Experiment gives Mo3Se4 (R-3) a = 9.54, c = 11.21 Å. Calculations on Mo3Se4 [R-3] with r²SCAN yield a lattice constant a of 9.771 Å and a lattice constant c of 11.35 Å.

Calculations on Mg2CoSn [P6_3/mmc] with r²SCAN yield a lattice constant a of 4.399 Å and a lattice constant c of 8.624 Å.

With r²SCAN, we obtain for germanium on the phosphorus site (GeP) in thallous phosphate [P6_3] (site fraction 1/4) a lattice constant a of 8.529 Å, a lattice constant c of 5.042 Å, a mean distance from the doped site to its 4 nearest neighbours of 1.761 Å and a change in volume per atom of -0.861 %.

With r²SCAN, we obtain for antimony on the selenium site (SbSe) (site 2 of 6) in BiAs3Se6 [P2_1/m] (site fraction 1/24) a lattice constant a of 11.71 Å, a lattice constant b of 3.851 Å, a lattice constant c of 12.66 Å, a mean distance from the doped site to its 3 nearest neighbours of 2.813 Å and a change in volume per atom of 1.261 %.

Calculations on silicon on the platinum site (SiPt) in L12 MnPt3 (site fraction 1/24) with PBEsol yield a lattice constant a of 3.868 Å, a mean distance from the doped site to its 12 nearest neighbours of 2.701 Å and a change in volume per atom of -0.357 %.

Calculations on ordered In0.625Al0.375P0.125Sb0.875 [Pm] with r²SCAN yield a lattice constant a of 7.752 Å, a lattice constant b of 4.461 Å and a lattice constant c of 14.85 Å.

Calculations on aluminum on the zinc site (AlZn) (site 4 of 4) in Hg2Zn4STe5 [P1] (site fraction 1/12) with r²SCAN yield a lattice constant a of 4.378 Å, a lattice constant b of 8.698 Å, a lattice constant c of 9.801 Å, a mean distance from the doped site to its nearest neighbour of 2.259 Å and a change in volume per atom of 1.214 %.

Calculations on InGa3Al2As6 [P1] with r²SCAN yield a lattice constant a of 4.061 Å, a lattice constant b of 7.043 Å and a lattice constant c of 10.74 Å.

Calculations on Nb substituting for Co in B2 CoFe [Pm-3m] (1 in 16) with r²SCAN yield a lattice constant a of 2.859 Å, a mean distance from the doped site to its 8 nearest neighbours of 2.544 Å and a change in volume per atom of 2.213 %.

With r²SCAN, we obtain for sodium on the calcium site (NaCa) in calcium orthostannate [Pbam] (site fraction 1/8) a lattice constant a of 5.742 Å, a lattice constant b of 9.747 Å, a lattice constant c of 3.263 Å, a mean distance from the doped site to its 7 nearest neighbours of 2.509 Å and a change in volume per atom of 0.177 %.

With r²SCAN, we obtain for LaRuSn [C2/m] a lattice constant a of 11.87 Å, a lattice constant b of 4.868 Å and a lattice constant c of 5.177 Å.

With r²SCAN, we obtain for Mg substituting for In (site 2 of 5) in In5GaP4Sb2 [Cm] (1 in 15) a lattice constant a of 15.97 Å, a lattice constant b of 4.185 Å, a lattice constant c of 10.25 Å, a mean distance from the doped site to its 4 nearest neighbours of 2.659 Å and a change in volume per atom of -0.740 %.

With r²SCAN, we obtain for Ta substituting for Zr in Hf6Zr2Mn [P-62m] (1 in 6) a lattice constant a of 8.219 Å, a lattice constant c of 3.242 Å, a mean distance from the doped site to its 11 nearest neighbours of 3.066 Å and a change in volume per atom of -0.922 %.

With HSE06, we obtain for phosphorus on the oxygen site (PO) (3-fold site) in boron trioxide-II (site fraction 1/18) a lattice constant a of 7.837 Å, a lattice constant b of 4.710 Å, a lattice constant c of 4.241 Å, a mean distance from the doped site to its 3 nearest neighbours of 1.853 Å and a change in volume per atom of 5.215 %.

Calculations on copper on the nickel site (CuNi) in Li2NiO3 [C2/m] (site fraction 1/8) with HSE06 yield a lattice constant a of 4.827 Å, a lattice constant b of 8.380 Å, a lattice constant c of 4.947 Å, a mean distance from the doped site to its 6 nearest neighbours of 1.906 Å and a change in volume per atom of 0.736 %.

Calculations on Ca2Ni12P7 [P-6] with r²SCAN yield a lattice constant a of 9.007 Å and a lattice constant c of 3.652 Å.

With PBEsol, we obtain for Sn substituting for Ge in MnIrCoGe [F-43m] (25% Sn) a lattice constant a of 5.940 Å, a mean distance from the doped site to its 8 nearest neighbours of 2.641 Å and a change in volume per atom of 3.017 %.

With r²SCAN, we obtain for sodium on the tin site (NaSn) in kesterite CZTSe (site fraction 1/4) a lattice constant a of 5.693 Å, a lattice constant c of 11.44 Å, a mean distance from the doped site to its 4 nearest neighbours of 2.725 Å and a change in volume per atom of 0.288 %.

With HSE06, we obtain for FeBi2F8 [C2/m] a lattice constant a of 9.987 Å, a lattice constant b of 7.340 Å, a lattice constant c of 4.774 Å, a density of 6.319 g/cm³, a mean distance to the nearest neighbour of 2.106 Å and a β of the conventional cell of 110.0 °.

Calculations on scandium on the tin site (ScSn) in NiAs-type SnCu [P6_3/mmc] (site fraction 1/16) with r²SCAN yield a lattice constant a of 4.141 Å, a lattice constant c of 5.003 Å, a mean distance from the doped site to its 6 nearest neighbours of 2.759 Å and a change in volume per atom of -0.316 %.

With r²SCAN, we obtain for CoPtNi2 [I4/mmm] a lattice constant a of 3.617 Å and a lattice constant c of 7.310 Å.

Calculations on zirconium on the hafnium site (ZrHf) in Hf2CSn [R-3m] (site fraction 1/14) with r²SCAN yield a lattice constant a of 3.353 Å, a lattice constant c of 21.67 Å, a mean distance from the doped site to its 3 nearest neighbours of 2.318 Å and a change in volume per atom of 0.297 %.

With HSE06, we obtain for KFeMo2O8 [P-3] a lattice constant a of 5.686 Å and a lattice constant c of 7.265 Å.

With r²SCAN, we obtain for cadmium on the indium site (CdIn) in ordered In0.25Ga0.75P0.25As0.75 [R3m] (site fraction 1/4) a lattice constant a of 4.020 Å, a lattice constant c of 40.09 Å, a mean distance from the doped site to its 4 nearest neighbours of 2.561 Å and a change in volume per atom of -0.507 %.

With r²SCAN, we obtain for B substituting for C (site 2 of 4) in Ta2Nb4MoC7 [R-3m] (4.76% B) a lattice constant a of 3.159 Å, a lattice constant c of 54.08 Å, a mean distance from the doped site to its 6 nearest neighbours of 2.250 Å and a change in volume per atom of 0.410 %.

Calculations on carbon on the oxygen site (CO) (site 3 of 4) in monocalcium aluminate [P2_1/m] (12.5% C substitution) with HSE06 yield a lattice constant a of 5.760 Å, a lattice constant b of 3.759 Å, a lattice constant c of 7.127 Å, a mean distance from the doped site to its 2 nearest neighbours of 2.010 Å and a change in volume per atom of 4.584 %.

Calculations on phosphorus on the nitrogen site (PN) (site 3 of 8) in ordered Ga0.25Al0.75BN2 [Cm] (site fraction 1/16) with r²SCAN yield a lattice constant a of 19.63 Å, a lattice constant b of 2.891 Å, a lattice constant c of 5.065 Å, a mean distance from the doped site to its 2 nearest neighbours of 1.796 Å and a change in volume per atom of 5.640 %.

With r2SCAN+rVV10, we obtain for arsenic on the selenium site (AsSe) (site 3 of 4) in NbWS2Se2 [P3m1] (site fraction 1/16) a lattice constant a of 3.305 Å, a lattice constant c of 25.49 Å, a mean distance from the doped site to its 3 nearest neighbours of 2.592 Å and a change in volume per atom of -0.058 %.

With HSE06+D3, we obtain for selenium on the iodine site (SeI) (site 2 of 2) in strontium iodide [R-3m] (site fraction 1/16) a lattice constant a of 4.813 Å, a lattice constant c of 42.25 Å, a mean distance from the doped site to its 3 nearest neighbours of 3.077 Å and a change in volume per atom of -0.469 %.

Calculations on As substituting for Sn in 4H-SnS2 [P63mc] (1 in 8) with r2SCAN+rVV10 yield a lattice constant a of 3.639 Å, a lattice constant c of 11.95 Å, a mean distance from the doped site to its 6 nearest neighbours of 2.522 Å and a change in volume per atom of -1.130 %.

With r²SCAN, we obtain for mercury on the zinc site (HgZn) (next to 4 S) in ordered ZnS0.4Te0.6 [I-4m2] (site fraction 1/15) a lattice constant a of 4.167 Å, a lattice constant c of 28.94 Å, a mean distance from the doped site to its 4 nearest neighbours of 2.591 Å and a change in volume per atom of 1.789 %.

Calculations on arsenic on the silicon site (AsSi) in Ge5Si [P31m] (25% As substitution) with r²SCAN yield a lattice constant a of 6.933 Å, a lattice constant c of 6.524 Å, a mean distance from the doped site to its 4 nearest neighbours of 2.511 Å and a change in volume per atom of 1.617 %.